Calculated properties

WC-type TaN, Se$_{\mathrm{N}}$ defect, 1 in 18; GGA-PBE; electronic density of states near the Fermi level (within about 0.4 eV) 0.085 states/eV per atom
TiSiC2 in P63mc; GGA-PBEsol; lattice constant a 3.174 angstrom; c 10.65 angstrom
InAlSb$_2$ (indium aluminum antimonide) in R3m, #160; HSE06@PBE; calculated band gap 1.09 eV
CaMgRb2F6 in Fm-3m; GGA-PBEsol; average high-frequency dielectric constant 2.181; isotropically averaged refractive index n(λ → ∞) 1.477; linear birefringence (e-ray index minus o-ray index) 0.000
HfSSe, neutral V$_{\mathrm{Se}}$ defect (site 1 of 3) in a sheet, 27-atom cell, from the pure elements; GGA-PBEsol (remark: doubtful); ΔE$_f$ 2.96 eV
InGaSe2 in R3m, sheet, 3 layers; LDA (remark: doubtful); E$_{vac}$ − E$_{CBM}$ 5.04 eV
BCT-ZnO, (100) surface plane, 8.3 Å film; GLLB-SC; calculated min. direct gap 2.865 eV; vs measured: bulk ZnO (wurtzite, P63mc): band gap 3.37 eV (bulk)
Hf$_2$GaSb$_3$ (hafnium gallium antimonide) in P$\bar{4}$m2, #115, neutral Sb$_{\mathrm{Hf}}$ defect, 24-atom cell, from the pure elements; PET-OMat-S (machine-learned potential); ΔE$_f$ 3.00 eV
WMo intermetallic in Cmmm, #65, (010) surface plane, 11.1 Å film; GGA-PBEsol; γ$_{surf}$ 3.32 J/m^2
InLiO (indium lithium oxide), (110)-oriented film, about 9 Å thick (on the ordered crystal's own axes), with Ag for the outermost In; GGA-PBE; nearest-neighbor distance averaged over all atoms 2.039 angstrom; height difference Δz between the highest and lowest atoms 7.307 angstrom; distance from a substituted site to the nearest host atom in the film 2.259 angstrom
MgScGaO$_4$ (magnesium scandium gallium oxide) in R3m, #160, (11$\bar{2}$0) surface plane, 8.2 Å film; GGA-PBE; E$_{vac}$ − E$_{CBM}$ 2.39 eV
Be4NiSi in F-43m, neutral Be-on-Si antisite, 24-atom cell, from the pure elements; MACE-MPA-0 (machine-learned potential); ΔE$_f$ -0.92 eV
YAlIn2 in P4/mmm; GGA-PBE; mean atomic volume 23.3 Å³/atom
LaSi$_2$NbO$_8$ in I$\bar{4}$m2, #119, (100) surface plane, 7.0 Å film; GGA-PBE; E$_{vac}$ − E$_{CBM}$ 4.64 eV
Pt$_2$Bi$_3$Sb (platinum bismuth antimonide) in R$\bar{3}$, #148, (0001) surface plane, 7.9 Å film; GGA-PBEsol; electronic density of states near the Fermi level (within about 0.2 eV) 0.487 states/eV per atom
Al$_3$Sb$_2$As in P3m1, #156, Sn$_{\mathrm{Al}}$ defect (next to 1 As and 3 Sb), 1 in 12; GGA-PBE; substitutional energy 1.14 eV